Calculated properties

Compound & Space group & Case & Theory & Remark & Result \\
\hline
amorphous SiO$_{2}$ with 4.1×10¹⁴ OH/cm² & - & bis(ethylcyclopentadienyl)ruthenium adsorbed on a full inhibitor layer of trimethoxy(phenyl)silane (bound by SiPh(OMe)3 + H* → SiC8H11O2* + CH4O; 2.1 per nm²), surface cell area 1.45 nm² & r2SCAN+rVV10 & not checked against measurements; one patch of a glass that a learned potential made; the slab has a lower form & molecular adsorption energy (negative if bound) -0.74 eV \\
an isolated pair of neutral Ni and Ge atoms & - & lowest electronic state found, positive if the Ge end is positive & scalar-relativistic r2SCAN & - & dipole moment μ at an interatomic distance of 0.6 Å 1.41 D; dipole moment μ at an interatomic distance of 0.7 Å 0.35 D; dipole moment μ at an interatomic distance of 0.8 Å 0.17 D; dipole moment μ at an interatomic distance of 0.9 Å 0.19 D; dipole moment μ at an interatomic distance of 1 Å -0.75 D; dipole moment μ at an interatomic distance of 1.1 Å 1.05 D \\
Si at the Σ9 (114)[1-10] symmetric tilt grain boundary in bcc W & - & one solute atom per 0.85 nm² & RPBE & only its sign in r2SCAN was checked against measurements & change in Griffith work of interfacial separation per solute atom (Rice-Wang, negative if embrittling), solute at the energetically preferred site on either fracture surface -1.06 eV \\
substitutional Si on the S site in freestanding 2H-MoS$_{2}$ monolayer & - & - & HSE06 hybrid DFT & a lower bound, as the guest's own compounds aren't counted; not checked against measurements & E^f(q = 0) at the Mo-rich limit, Si chemical potential set by bulk Si in the diamond structure 2.23 eV; E^f(q = 0) at the S-rich limit, Si chemical potential set by bulk Si in the diamond structure 3.69 eV \\
reaction Ru(C2H5)Cp(CO)2* → Ru(C2H5)Cp(CO)* + CO* on Ru(0001) precovered with 3.1 C2H5 per nm² & - & supercell area of 1.59 nm² & optB88-vdW//rev-vdW-DF2 & the same calculation in rev-vdW-DF2 missed its lab check on clean surfaces' barriers; the barrier may be too high, as the path starts above the reactants' lowest state & energy barrier for the surface reaction from the adsorbed initial state 0.40 eV; E$_{a}$,app (from the gas-phase reactant) -2.35 eV; transition-state energy relative to that on the clean surface, both referenced to the gas phase 0.24 eV \\
monoclinic P21/c ZrO$_{2}$ co-doped with In (6.25%) and Nb (6.25%) on the cation sublattice & - & stress-free, Zr$_{28}$In$_{2}$Nb$_{2}$O$_{64}$ SQS supercell, one configuration & r2SCAN+rVV10 & - & effective coordination of O atoms 3.4; average bond length l$_{av}$ of O 2.136 angstrom \\
amorphous InGaZnO4 & - & O atom (bonded to 1 In and 2 Ga; 2.31 Å from the defect) at an O vacancy (charge +2; the missing O was bonded to 1 In, 1 Ga and 1 Zn; nearest metals Zn at 2.0 Å, Ga at 2.3 Å, In at 2.5 Å, Ga at 3.1 Å and Ga at 3.3 Å) & LAK on r2SCAN geometries & such values missed their lab check; a learned potential made the glass & ¹⁷O quadrupolar coupling constant C_Q 5.45 MHz \\
NH2NH adsorbed on Rh(111) precovered with 11.9 F per nm² & - & 1.01 nm² cell & rev-vdW-DF2 & - & net atoms-in-molecules (AIM) charge of the adsorbate 0.76 e; adsorption-induced work function shift Δφ -1.62 eV; highest harmonic vibrational frequency of the adsorbate 3379 1/cm \\
the gas-phase dissociative ionization e⁻ + ZnMe(NC4H8) → ZnMe + NC4H8⁺ (rearranged) + 2 e⁻ & - & ligand: pyrrolidino & B2GP-PLYP-D3(BJ)//ωB97X-D3(BJ) & not checked against measurements & thermochemical threshold at 0 K 8.14 eV \\
bare Cu(111) versus methylated amorphous SiO2 (a model of SiOCH), with 2.8 Si-CH3 and 1.4 OH per nm² & - & initial uptake of tricarbonyl(2,3-dimethylbutadiene)ruthenium after the inhibitor butanethiol (100 Pa; a layer with a one-molecule gap in each cell wherever it stays), precursor at 10 Pa & transition-state theory on rev-vdW-DF2//r2SCAN+rVV10 (no better than guessing on published processes) & this method missed its lab check on sticking probabilities; first steps on ideal surfaces, not a film's selectivity; one patch of a glass that a learned potential made; the slab may have a lower form; this approach missed its lab check on selectivity; uptake on Cu(111) is rough; uptake on SiOCH may be too low & log10 of the ratio of the uptake rate on Cu(111) to that on SiOCH at 150 °C -23.5 \\
SiF-covered Mo(111) & - & supercell area of 1.2 nm² & rev-vdW-DF2 & a forced packing, past saturation & WF at 13.3 per nm² 6.20 eV; average net Bader charge on each adsorbate at 13.3 nm^-2 -0.15 e \\
SiHCl$_{2}$/CoSi(100) adsorption system (Co/Si-terminated, 20.5 Co/nm² preadsorbed) & - & supercell area of 1.17 nm² & RPBE//rev-vdW-DF2 & the same calculation in rev-vdW-DF2 missed its lab check on clean surfaces; an adsorbed state may be short-lived & formation energy w.r.t. HCl(g) + SiH$_{4}$(g) + H$_{2}$(g) -2.54 eV; shift in adsorption energy vs. the clean surface (positive if weaker) -0.53 eV \\
(0001)-oriented 4H-SiC bearing a single OH on every first-layer Si, following ligand exchange of OH for F at an areal density of 6.1 × 10¹⁴ cm⁻² & - & removal of one surface atom as CF4(g), 0.98 nm² supercell & r2SCAN+rVV10 & not checked against measurements; an upper bound; on the hexagonally stacked one of this polytype's two terraces; the starting surface has a lower form & E$_{rem}$, lowest value among the sites found, any ligands sourced from the surface 16.84 eV \\
HZO & Pc & N interstitial, polar orthorhombic phase, Hf and Zr in alternate (001) planes, charge +2, spin 1/2, about C1 symmetry, nucleus: Zr with 6 O at 2.06 to 2.25 Å and 1 N at 2.16 Å, 2.16 Å from the atom with the most spin & PBEsol on HSE06 geometries & the isotropic part is numerically unsure by about 3 MHz; the isotropic part lacks core polarization & ⁹¹Zr isotropic hyperfine coupling constant 3.62 MHz \\
alpha-gallium oxide & R-3c & Zn interstitial, chemical potentials referenced to the elemental phases & r2SCAN with HSE06 band edges & a lower state may be missing; not checked against measurements & formation energy with the Fermi level at midgap 0.62 eV; stable charge state q at midgap E$_{F}$ 2 e \\
Gd-doped polar orthorhombic ZrO$_{2}$ (Pca2₁) with Gd on 6.25% of cation sites and charge-compensating vacancies on 1.56% of O sites & - & ε = 0% (biaxial), (001) film, Zr$_{30}$Gd$_{2}$O$_{63}$ SQS supercell, uniform P reversal, spacer and polar layers trading places & r2SCAN+rVV10 & 4f levels left out & volume per cation at the transition state 34.37 Å³; theoretical E$_{gap}$ (at the transition state) 4.33 eV \\
gas-phase reaction Zn(acac)2(NH3) → Zn(acac)2 + NH3 & - & acac: acetylacetonato & a collision-limit estimate on r2SCAN-D4//PBE0-D3(BJ) & not checked against measurements & log10 k$_{∞}$ (s⁻¹), upper bound, 200 °C 11.9; log10 k$_{∞}$ (s⁻¹), upper bound, 300 °C 12.6; log10 k$_{∞}$ (s⁻¹), upper bound, 400 °C 13.1 \\
β-Si3N4(0001) with 6.0 NH2 and 6.0 NH per nm² & - & N atom (in C4H15HfN4; bonded to 2 H and N; accepting an H bond from N) of the adsorbed product of the step N-Hf(NMe2)3* + N2H4 → N-Hf(NMe2)2(NHNH2)* + HNMe2 (earlier: Hf(NMe2)4 binds at N-H and loses NMe2 as HNMe2), coverage 0.67 per nm² & r2SCAN+rVV10 & the product may have lower forms & r(N-H) 1.02 angstrom; bonded N–N distance 1.43 angstrom; hydrogen-bond distance to the H of the donor N–H group 1.94 angstrom; z − z(top heavy atom of the adsorbate-free surface) 1.7 angstrom \\
polar orthorhombic (Pca21) ZrO2 & - & (001) film at -3% biaxial strain, uniform polarization reversal through the tetragonal structure & HSE06 on r2SCAN+rVV10 geometries & not checked against measurements & ferroelectric switching energy barrier 43.9 meV per formula unit \\
copper & Fm-3m & one sulfur atom captured by a single vacancy, vacancies in thermal equilibrium, S$_{2}$ partial pressure of 1 bar, neglecting compound formation & r2SCAN+rVV10 on rescaled r2SCAN geometries & not checked against measurements & log10 of the sulfur solubility (atoms per host atom) at 100 °C -2.9; log10 of the sulfur solubility (atoms per host atom) at 400 °C -3.2; log10 of the sulfur solubility (atoms per host atom) at 800 °C -3.3 \\
corundum (alumina) & - & complex formed by F substituting for O and N substituting for O, defect charge of 0 & r2SCAN meta-GGA & such values missed their lab check & initial-state chemical shift of the oxygen 1s binding energy for one atom 2.2 Å from the centre of the defect, referenced to the perfect lattice -0.15 eV; initial-state O 1s core-level binding-energy shift relative to the perfect crystal (single atom 2.4 Å from the defect center, lower value of the 2 inequivalent sites at that distance) -0.17 eV; initial-state O 1s core-level binding energy shift relative to the pristine crystal for an atom 2.4 Å from the defect center (higher value of 2 inequivalent site types at that distance) 0.08 eV; initial-state chemical shift of the oxygen 1s binding energy for one atom 2.9 Å from the centre of the defect, referenced to the perfect lattice 0.18 eV; initial-state chemical shift of the oxygen 1s binding energy for one atom 3.2 Å from the centre of the defect, referenced to the perfect lattice -0.13 eV; initial-state chemical shift of the oxygen 1s binding energy for one atom 3.4 Å from the centre of the defect, referenced to the perfect lattice 0.10 eV \\
the aqueous conversion of [Ta(C3H2O4)(C3H3O4)(OH)2(H2O)] (distorted octahedral, singlet, ligand bound by 3 carboxyl O, protonated at carboxyl O) to [Ta(C3H2O4)(C3H3O4)(OH)2] (octahedral, singlet, ligand bound by 4 carboxyl O, protonated at carboxyl O) & - & balanced by liquid water; ligand, in any protonation state: malonate & ωB97M-V/SMD//B3LYP-D4 with no outer waters & not checked against measurements & standard free energy change ΔG° at 25 °C -13.2 kJ/mol \\
hydroxylated monoclinic HfO2(-111), with 2.3 terminal OH and 2.3 bridging OH per nm² & - & reaction O-Hf(C5H5)(NMe2)2* + O3 → O-Hf(NMe2)2(C5H5O3)* (oxidant's insertion; following O-H* + HfCp(NMe2)3 → O-Hf(C5H5)(NMe2)2* + HNMe2; the grafted Hf is bonded to two O of the surface), 1.31 nm² cell & HSE06-D3(BJ)//r2SCAN+rVV10 & not checked against measurements & ΔE$_{ads}$ before reaction (negative if bound) -0.10 eV; reaction energy relative to the separated reactants -1.19 eV \\
reaction Mo((CH3)3CN)2(N(CH3)2)2* → Mo((CH3)3CN)2(CH3NCH2)(N(CH3)2)* + H* on Si-terminated Mo3Si(110) & - & - & r2SCAN+rVV10//rev-vdW-DF2 & this method puts whole depositions too far uphill & surface reaction energy ΔE, each adsorbate in its own cell 0.38 eV \\